With r²SCAN with a full core hole, we obtain for an O atom (neighbours Ga at 1.90 Å (which has 6 O), Ga at 2.00 Å (6 O), In at 2.14 Å (5 O)) in a-In–Ga–Zn–O with cation ratio In:Ga:Zn = 1:4:1 (quenched, defect-free, sample ID 2, 1 eV broadening applied, energy calibrant: measured ZnO peak) (remark: such values missed their lab check; a learned potential made the glass) an onset of the O K-edge absorption (where the cross-section reaches 0.25 Mb) of 531.97 eV, a centroid of the O K-edge absorption (over 528 to 548 eV) of 538.81 eV, a peak energy of the O K-edge absorption (1st of 3 peaks) of 534.8 eV, a peak energy of the O K-edge absorption (2nd of 3 peaks) of 539.3 eV and a peak energy of the O K-edge absorption (3rd of 3 peaks) of 544.8 eV. With r²SCAN with half a core hole, we obtain for an O atom (neighbours Ga at 1.84 Å (which has 4 O), In at 2.06 Å (6 O), Zn at 2.07 Å (5 O)) in amorphous In-Ga-Zn oxide (In:Ga:Zn = 2:3:1) (defect-free, quenched sample 5, rearranged to a lower form, 1 eV broadening, energy scale calibrated to ZnO's measured peak) (remark: such values missed their lab check; a learned potential made the glass) an onset of the O K-edge absorption (where the cross-section reaches 0.25 Mb) of 531.80 eV, a centroid of the O K-edge absorption (over 528 to 548 eV) of 539.01 eV, a peak energy of the O K-edge absorption (1st of 4 peaks) of 534.2 eV, a peak energy of the O K-edge absorption (2nd of 4 peaks) of 537.5 eV, a peak energy of the O K-edge absorption (3rd of 4 peaks) of 544.3 eV and a peak energy of the O K-edge absorption (4th of 4 peaks) of 546.5 eV. With r²SCAN with half a core hole, we obtain for an O atom (of a hydroxyl; neighbours In at 2.06 Å (which has 5 O), In at 2.10 Å (6 O); H at 0.988 Å; 0.99 Å from the defect) at interstitial H (charge +1; as a hydroxyl; nearest metals In at 2.6 Å, In at 2.6 Å, Ga at 2.8 Å, Zn at 3.1 Å and In at 3.1 Å) in InGaZnO$_{4}$ (amorphous, low density, 5.53 g/cm³) (convolved with a 1 eV broadening function, energies calibrated on the observed peak of ZnO) (remark: such values missed their lab check; a learned potential made the glass; includes a lasting rearrangement of the glass) an onset of the O K-edge absorption (where the cross-section reaches 0.25 Mb) of 532.97 eV, a centroid of the O K-edge absorption (over 528 to 548 eV) of 540.16 eV, a peak energy of the O K-edge absorption (1st of 3 peaks) of 535.3 eV, a peak energy of the O K-edge absorption (2nd of 3 peaks) of 540.7 eV and a peak energy of the O K-edge absorption (3rd of 3 peaks) of 546.5 eV. Calculations on an O atom (neighbours In at 2.01 Å (which has 4 O), In at 2.11 Å (6 O), In at 2.13 Å (6 O)) in a-In–Ga–Zn–O with cation ratio In:Ga:Zn = 2:1:1 (quenched, defect-free, sample ID 7, 1 eV broadening applied, energy calibrant: measured ZnO peak) with r²SCAN with a full core hole (remark: such values missed their lab check; a learned potential made the glass) yield an onset of the O K-edge absorption (where the cross-section reaches 0.25 Mb) of 531.11 eV, a centroid of the O K-edge absorption (over 528 to 548 eV) of 538.59 eV, a peak energy of the O K-edge absorption (1st of 3 peaks) of 532.8 eV, a peak energy of the O K-edge absorption (2nd of 3 peaks) of 535.9 eV and a peak energy of the O K-edge absorption (3rd of 3 peaks) of 537.8 eV. Calculations on an O atom (neighbours Ga at 1.82 Å (which has 4 O), Ga at 1.89 Å (5 O), In at 2.14 Å (6 O)) in amorphous In-Ga oxide (In:Ga = 1:5) (defect-free, quenched sample 6, 1 eV broadening, energy scale calibrated to ZnO's measured peak) with LAK with a full core hole on r²SCAN geometries (remark: such values missed their lab check; a learned potential made the glass) yield an onset of the O K-edge absorption (where the cross-section reaches 0.25 Mb) of 532.38 eV, a centroid of the O K-edge absorption (over 528 to 548 eV) of 538.81 eV, a peak energy of the O K-edge absorption (1st of 3 peaks) of 534.1 eV, a peak energy of the O K-edge absorption (2nd of 3 peaks) of 536.3 eV and a peak energy of the O K-edge absorption (3rd of 3 peaks) of 538.7 eV. With r²SCAN with half a core hole, we obtain for an O atom (neighbours Zn at 2.04 Å (which has 5 O), In at 2.06 Å (6 O), In at 2.13 Å (6 O), Ga at 2.25 Å (5 O)) in a-In–Ga–Zn–O with cation ratio In:Ga:Zn = 3:1:2 (quenched, defect-free, sample ID 7, 1 eV broadening applied, energy calibrant: measured ZnO peak) (remark: such values missed their lab check; a learned potential made the glass) an onset of the O K-edge absorption (where the cross-section reaches 0.25 Mb) of 531.10 eV, a centroid of the O K-edge absorption (over 528 to 548 eV) of 538.77 eV, a peak energy of the O K-edge absorption (1st of 4 peaks) of 532.4 eV, a peak energy of the O K-edge absorption (2nd of 4 peaks) of 534.4 eV, a peak energy of the O K-edge absorption (3rd of 4 peaks) of 538.1 eV and a peak energy of the O K-edge absorption (4th of 4 peaks) of 542.3 eV.